| crystal | space group | method | calculated bandgap [eV] |
|---|---|---|---|
| BaZnBe2O4 | P-62c | hybrid DFT (HSE06) | 4.4 |